Calculated properties

beryllium aluminate (space group No. 164) by DFT-r2SCAN → density 3.68 g/cm³, decomposition energy (negative if stable) 60 meV per atom, cohesive energy 6.36 eV per atom; vs experiment: BeAl2O4 (chrysoberyl, Pnma): density = 3.75 g/cm³ (natural mineral, spread 0.10)
WMoN4 (space group No. 19) by DFT-r2SCAN → density 7.72 g/cm³, cohesive energy 5.69 eV per atom
InRuO4 (space group No. 109) by DFT-r2SCAN → density 6.58 g/cm³, decomposition energy (negative if stable) 32 meV per atom, cohesive energy 4.68 eV per atom
Ag3PtSbTe4 (space group No. 4), spin polarization neglected by r2SCAN+rVV10 → density 8.49 g/cm³, cohesive energy 3.33 eV per atom, electronic DOS g(EF) 0.207 per eV per atom
HfZrCo4Si2 (space group No. 11), spin polarization neglected by DFT-r2SCAN → density 8.83 g/cm³, cohesive energy 5.56 eV per atom, electronic DOS g(EF) 0.842 per eV per atom
YRhTiO5 (space group P21/c) by r2SCAN+rVV10 → density 6.10 g/cm³, decomposition energy (negative if stable) 5 meV per atom, cohesive energy 6.51 eV per atom
ZrPdB (space group No. 47) by DFT-r2SCAN → density 8.44 g/cm³, cohesive energy 6.22 eV per atom, electronic DOS g(EF) 0.297 per eV per atom
Mn2Te2Se (space group No. 164) by r2SCAN+rVV10 → density 6.25 g/cm³, decomposition energy (negative if stable) 10 meV per atom, cohesive energy 3.53 eV per atom
FeNi2Au (space group No. 63) by DFT-r2SCAN → density 12.06 g/cm³, decomposition energy (negative if stable) 19 meV per atom, cohesive energy 4.42 eV per atom, electronic DOS g(EF) 0.51 per eV per atom
Mn6AlGe (space group No. 123) by DFT-r2SCAN → density 6.79 g/cm³, decomposition energy (negative if stable) -9 meV per atom, cohesive energy 3.53 eV per atom, electronic DOS g(EF) 0.46 per eV per atom
ZrAu2AsP (space group No. 11) by r2SCAN+rVV10 → density 11.08 g/cm³, decomposition energy (negative if stable) 47 meV per atom, cohesive energy 4.63 eV per atom, electronic DOS g(EF) 0.25 per eV per atom
HfMoO5 (space group Pnma) by r2SCAN+rVV10 → density 4.46 g/cm³, decomposition energy (negative if stable) 71 meV per atom, cohesive energy 6.63 eV per atom
Cu3Fe3Sc5CrO15 (space group No. 157) by r2SCAN+U → density 4.56 g/cm³, decomposition energy (negative if stable) 40 meV per atom
chromium oxyhydroxide (space group No. 31) by r2SCAN+U → density 4.51 g/cm³, decomposition energy (negative if stable) -12 meV per atom; vs experiment: CrO(OH) (bracewellite, Pnma): density = 4.47 g/cm³ (single crystal)
La3Mn2N6 (space group No. 139) by DFT-PBEsol → density 7.09 g/cm³, decomposition energy (negative if stable) 36 meV per atom, electronic DOS g(EF) 0.43 per eV per atom
Ca2MgO3 (space group P21/m) by DFT-r2SCAN → density 3.43 g/cm³, decomposition energy (negative if stable) 85 meV per atom, cohesive energy 5.45 eV per atom